{"formula": "Sc5Ge3", "sg": "P63/mcm, #193", "xc": "r2SCAN meta-GGA", "r2SCAN resistivity of a square wire of width 8 nm at 300 K, including any spin-orbit correction [micro-ohm cm]": 111.2, "electron transport relaxation time τtr at 300 K (Drude model, r2SCAN, incl. any SOC correction) [fs]": 19.4, "electrical resistivity due to phonon scattering at 77 K in the Ziman approximation, using r2SCAN with any correction for spin-orbit interaction [micro-ohm cm]": 11.21, "unscreened free-carrier plasma energy (r2SCAN meta-GGA, any SOC correction included) [eV]": 1.71, "temperature coefficient of the phonon-limited resistivity at 300 K (r2SCAN, with any spin-orbit correction) [% per K]": 0.376, "electrical resistivity anisotropy ratio (max/min)": 1.03}